Task: estimate the r2SCAN+rVV10//rev-vdW-DF2 result for Zn(C2H5)* dissociation into Zn* and C2H5* on Ir(111) (remark: the same calculation in rev-vdW-DF2 missed its lab check; no saddle, as the path falls straight to the products).
Answer: top of the proposed energy profile, referenced to the adsorbed reactant 0.11 eV

Q: What does rev-vdW-DF2 give for Al(C2H5)(CH3)* dissociation to Al(CH3)* + C2H5* on Al3Ti(110)-Al (remark: this method missed its lab check; no saddle, as the path falls straight to the products)?
A: The top of the proposed energy profile, referenced to the adsorbed reactant is 0.02 eV.

Q: What does RPBE//rev-vdW-DF2 give for the decomposition of adsorbed MoO2(HBr)(NH2)Br to adsorbed MoO2(NH2)Br and HBr over the Mo/N-terminated (001) surface of β-Mo2N (remark: the barrier may be far too high, as the path may not begin at the reactant's lowest pose; no saddle, as the path falls straight to the products)?
A: The top of the proposed energy profile, referenced to the adsorbed reactant is 2.96 eV.

Q: What does r2SCAN+rVV10//rev-vdW-DF2 give for Al(CH3CH(CH2)CH3)3* → Al(CH3CH(CH2)CH3)2* + CH3CH(CH2)CH3* on the Al/Ir-terminated IrAl(110) surface (remark: the same calculation in rev-vdW-DF2 missed its lab check; no saddle, as the path falls straight to the products; the top lies below the separated reactants or products)?
A: The top of the proposed energy profile, referenced to the adsorbed reactant is -0.01 eV and the peak energy of the proposed reaction pathway with respect to the gaseous reactant is -2.10 eV.

Task: estimate the RPBE//rev-vdW-DF2 result for the reaction MoOBr3* → MoBr3* + O* on Mo(110) precovered with 8.0 O per nm² (1.12 nm² cell) (remark: the layer rearranges into a higher form than its reference, and a lower one may exist; the barrier may be far too high, as the top wasn't joined to the reactant; no saddle, as the path falls straight to the products).
Answer: top of the proposed energy profile, referenced to the adsorbed reactant 0.54 eV

Q: What does r2SCAN+rVV10//rev-vdW-DF2 give for the reaction AlH2(Cp)* → AlH(Cp)* + H* on Al/Ni-terminated NiAl(110) (remark: the same calculation in rev-vdW-DF2 missed its lab check; no saddle, as the path falls straight to the products)?
A: The top of the proposed energy profile, referenced to the adsorbed reactant is 0.06 eV and the peak energy of the proposed reaction pathway with respect to the gaseous reactant is -2.46 eV.

Q: What does r2SCAN+rVV10//rev-vdW-DF2 give for the MoSi2(10-11) surface reaction SiHCH3* → SiCH3* + H* (hexagonal crystal structure, Si-terminated slab) (remark: the same calculation in rev-vdW-DF2 missed its lab check; no saddle was found on the path)?
A: The top of the proposed energy profile, referenced to the adsorbed reactant is 0.01 eV.

Task: estimate the optB88-vdW//rev-vdW-DF2 result for the reaction Co(cyclo[C(CHCH3)CHCHCHCH])(EtCp)* → Co(EtCp)* + cyclo[C(CHCH3)CHCHCHCH]* on Al/Co-terminated CoAl(110) (remark: the same calculation in rev-vdW-DF2 missed its lab check; no saddle, as the path falls straight to the products; the top lies below the separated reactants or products).
Answer: top of the proposed energy profile, referenced to the adsorbed reactant -0.08 eV

Q: What does rev-vdW-DF2 give for Al(CH3CH(CH2)CH3)I_ads → Al(CH3CH(CH2)CH3)_ads + I_ads on Al3Ta(110) (Al termination) (remark: this method missed its lab check; no saddle was found on the path)?
A: The top of the proposed energy profile, referenced to the adsorbed reactant is 0.34 eV.

Task: estimate the r2SCAN+rVV10//rev-vdW-DF2 result for the bond scission of adsorbed SiHF3 that gives SiF3* and H* on rhodium (111) (remark: the same calculation in rev-vdW-DF2 missed its lab check; it probably has a faster way to split; no saddle was found on the path; the slab's lower magnetic state isn't used).
Answer: top of the proposed energy profile, referenced to the adsorbed reactant 0.05 eV and peak energy of the proposed reaction pathway with respect to the gaseous reactant -0.29 eV

Q: What does optB88-vdW//rev-vdW-DF2 give for the reaction AlH3(N(CH3)3)* → AlH3* + N(CH3)3* on Al-terminated θ-CuAl2(001) precovered with 1.1 dmap per nm² (1.83 nm² cell, dmap: 1-dimethylamino-2-propoxide) (remark: the same calculation in rev-vdW-DF2 missed its lab check on clean surfaces' barriers; the surface itself rearranges; no saddle was found on the path)?
A: The top of the proposed energy profile, referenced to the adsorbed reactant is 0.58 eV and the peak energy of the proposed reaction pathway with respect to the gaseous reactant is -1.05 eV.

Task: estimate the RPBE//rev-vdW-DF2 result for the reaction SiBr3* → SiBr2* + Br* on Si-terminated ZrSi2(021) (axes c < a < b) (remark: no saddle was found on the path).
Answer: top of the proposed energy profile, referenced to the adsorbed reactant 0.37 eV

Task: estimate the optB88-vdW//rev-vdW-DF2 result for SiH3SiHSiH3(ads) → SiH3SiH(ads) + SiH3(ads) on mixed-terminated (Co/Si) CoSi2(110) (remark: the same calculation in rev-vdW-DF2 missed its lab check; an adsorbate has partly split; the barrier may be far too high, as the path may not begin at the reactant's lowest pose; no saddle, as the path falls straight to the products).
Answer: top of the proposed energy profile, referenced to the adsorbed reactant 0.51 eV

Task: estimate the r2SCAN+rVV10//rev-vdW-DF2 result for the reaction Rh(CH3C(CH2)CH3)(PF3)2* → Rh(PF3)2* + CH3C(CH2)CH3* on Al/Rh-terminated RhAl(110) (remark: the same calculation in rev-vdW-DF2 missed its lab check; a bond is so stretched that an adsorbate may be little more than its pieces; no saddle was found on the path).
Answer: top of the proposed energy profile, referenced to the adsorbed reactant 0.00 eV

Task: estimate the optB88-vdW//rev-vdW-DF2 result for the bond scission of adsorbed SiHCH3 that gives SiCH3* and H* on nickel (111) (remark: the same calculation in rev-vdW-DF2 missed its lab check; a stray imaginary mode, so a lower structure may lie near; no saddle was found on the path).
Answer: top of the proposed energy profile, referenced to the adsorbed reactant 0.00 eV

Q: What does rev-vdW-DF2 give for the reaction Mo((CH3)3CN)(N(CH3)2)* → Mo(N(CH3)2)* + (CH3)3CN* on Si-terminated Mo5Si3(110) (remark: this method missed its lab check; a ligand is bound by another atom than usual; no saddle was found on the path)?
A: The top of the proposed energy profile, referenced to the adsorbed reactant is 0.42 eV.